formula & case & functional & remark & result \\
\hline
oxygen vacancy near the a-HfO2/a-InGa3Zn2O8 interface & z = 2.0 Å into a-HfO2 (z = 0 at interface 2), bonding neighbors: 3 Hf & DFT-HSE06 & one site in one model; one charge is only metastable; not converged with the cell's size; a charge may be bound only by the small cell; a lower structure may be missing; this method missed its lab check & defect level (+2/0) above E_V of a-InGa3Zn2O8 3.87 eV; E_CBM(a-InGa3Zn2O8) − ε(+2/0) -1.01 eV; defect level (+2/0) above E_V of a-HfO2 3.79 eV; E_CBM(a-HfO2) − ε(+2/0) 1.76 eV \\
O vacancy with 2 added H atoms near the amorphous Al2O3/amorphous InGa3Zn2O8 interface & within non-crystalline InGa3Zn2O8, 4.9 Å from interface no. 1 & TASK & one site in one model; the glass itself may hold the carrier; the passivant doesn't stay bonded at the defect; a nearby site is lower; a lower state of another sort isn't counted; includes a wider rearrangement of the stack; an unsure charge correction; the same calculation in HSE06 missed its lab check & defect level (+4/+3) above E_V of a-InGa3Zn2O8 2.11 eV \\